{"formula": "vanadium molybdenum boride VMoB3", "sg": "Amm2", "case": "Amm2 ordering, 39% unlike pairs", "xc": "MACE-MPA-0 (machine-learned potential)", "volume [Å³ per atom]": 9}
{"formula": "Sc2InB2N5", "sg": "R3m", "case": "1.5 GPa", "xc": "r2SCAN", "volume [Å³ per atom]": 12}